First-principles data

Compound; Space group; Case; Functional; Remark; Result; lab value
TiRhCuGa; F-43m; -2.4% biaxial strain in the (111) plane; PET-OMat-S (machine-learned potential); -; softest optical mode frequency at q = 0 (negative if unstable) 98.10 1/cm; -
Pb3SnS3Se; R3m; -; HSE06; -; "lattice parameter a 4.229 Å; lattice parameter c 41.45 Å; theoretical density 7.105 g cm⁻³; mean distance to the closest neighbouring atom 2.954 Å"; -
ordered Mg0.5Zn0.5Se; Pna21; -; LDA; -; formation enthalpy -0.94 eV/atom; -
Ga7PAs4Sb2; R3m; -; PBEsol; -; "softest optical mode frequency at q = 0 (negative if unstable) 29.77 1/cm; mean phonon thermal conductivity κ_ph at a temperature of 300 K 16.80 W/(m K); lattice contribution to the thermal conductivity normal to the c axis at 300 K 19.10 W/(m K); phonon thermal conductivity along the c-axis at 300 K 12.21 W/(m K); isotopically pure lattice thermal conductivity κ_pure at 300 K, averaged over x, y and z 17.11 W/(m K)"; -
Ca2ZnWO6; I4/m; -; HISS+SOC; without LO-TO splitting; top zone-centre optical mode 914 1/cm; -
Hf2ZrMoN4; Pmmm; -; HSE06; -; mean density of states in a window of roughly ±0.2 eV centred on E_F 0.304 states/eV per atom; -
Rb2SrCdAs2; P-4m2; -; MN15-L; doubtful; hole effective mass (harmonic mean over directions) 0.903 m₀; -
ordered Hg0.25Mg0.75Se; P-43m; -; PET-OMat-S (machine-learned potential); -; formation enthalpy -0.98 eV/atom; -
Ta2AlC; R3m; -; WC; -; "mean density of states in a window of roughly ±0.2 eV centred on E_F 0.332 states/eV per atom; mean Fermi velocity ⟨v_F⟩ 5.685 10⁵ m/s"; -
Hf2TiS5Se; Cm; +4.5% uniaxial strain along [100], other dimensions held; rVV10; without LO-TO splitting; top zone-centre optical mode 321 1/cm; -
Cs2RbNbSe3Te; Cm; -; MACE-MPA-0 (machine-learned potential); -; average volume per atom 42.3 Å3/atom; -
GaTaO4; C2/m; -; PBEsol; doubtful; hole effective mass (harmonic mean over directions) 2.696 m₀; -
YAgO2; P63/mmc; -; HSE06; -; calculated bandgap energy 3.85 eV; -
ZrTiCo2Cu2In2; P-4m2; under biaxial strain of +0.8% in the (110) plane; PBEsol; -; softest optical mode frequency at q = 0 (negative if unstable) 61.26 1/cm; -
CaO; P63/mmc; -; PET-OMAD-S (machine-learned potential); -; "elastic modulus C44 43.25 GPa; Poisson's ratio (Voigt–Reuss–Hill average) 0.248; longitudinal sound speed in the polycrystalline material 7.601 km s⁻¹; v_t (polycrystal) 4.401 km s⁻¹; θ_D from elastic constants 611.0 K"; "CaO (Fm-3m): transverse speed of sound 4.905 km/s (300 K, isotropic average from elastic moduli); CaO (rock salt, Fm-3m): Poisson's ratio 0.212 (298 K, Hill average of single-crystal constants, ultrasonic pulse), longitudinal speed of sound 8.155 km/s (298 K, Hill average of single-crystal constants, ultrasonic pulse), Debye temperature 674.9 K (298 K, from elastic constants, Hill average, pulse ultrasonics)"
BaScAgS2Se; Cmcm; external pressure of 1 GPa; r²SCAN; -; "softest optical mode frequency at q = 0 (negative if unstable) 43.75 1/cm; direction-averaged optical dielectric constant 6.891; n_avg (long-wavelength limit, mean over directions) 2.625"; -
Sr2CrNbO6; C2/m; +3% uniaxial strain along [010], other dimensions held; PBEsol; not the ground state; net magnetic moment μ 0.30 Bohr magnetons per atom; -
RuAuZn2; Fm-3m; -; r²SCAN; -; "e-ph coupling constant 0.102; electron mean free path at 300 K 25.61 nm"; -
zinc-blende BeSe; -; under biaxial strain of +1.5% in the (001) plane; PET-OMat-S (machine-learned potential); -; "E_strained − E_unstrained 3.140 meV/atom; mean in-plane stress σ_∥ (positive = tensile) 1.952 GPa"; -
Cs5AuCl4; I4/mmm; -; AM05; doubtful: it includes the strain energy of another functional's geometry; formation enthalpy -1.58 eV/atom; -
RuRh3Ga4; P4/mmm; -; HSE12; -; mean density of states in a window of roughly ±0.2 eV centred on E_F 0.133 states/eV per atom; -
Cu2Sb-type MnAlGe; P4/nmm; under biaxial strain of +2% in the (110) plane; PBEsol; without LO-TO splitting; top zone-centre optical mode 313 1/cm; -
CuPS; Pmn21; -; PBEsol; -; formation enthalpy -0.14 eV/atom; -
Li3Ru; P63/mmc; -; PBEsol+SOC; -; "mean density of states in a window of roughly ±0.2 eV centred on E_F 0.895 states/eV per atom; largest atomic spin magnetic moment 0.668 Bohr magnetons; magnitude of the largest atomic orbital magnetic moment 0.119 Bohr magnetons"; -
LaHfNbO6; P-31c; +0.5% biaxial strain in the (0001) plane; r²SCAN; without LO-TO splitting; top zone-centre optical mode 716 1/cm; -
Ti3CN2; Immm; -; r²SCAN; -; formation enthalpy -1.68 eV/atom; -
HgTl2PbCl4; C2/m; -; r²SCAN; -; CBM effective mass 0.39 m₀; -
LaScGa2; P4/mmm; -0.5% uniaxial strain along [001]; PBEsol; -; softest optical mode frequency at q = 0 (negative if unstable) 89.32 1/cm; -
In2C; P63/mmc; -; HSE06; -; average volume per atom 18.7 Å3/atom; -
ordered Sc0.625In0.375N; Pmmm; -; PBEsol; -; formation enthalpy -1.18 eV/atom; -
alpha-PtO2; P63mc; under biaxial strain of -2% in the (0001) plane; HSE06+D3(BJ); -; calculated minimum direct band gap 3.558 eV; -
Ca4N2ClI; R-3m; -; GAM; -; average volume per atom 21.9 Å3/atom; -